First-principles data

r²SCAN gives BiOsO4 in P-1 a bulk elastic modulus of 140 GPa.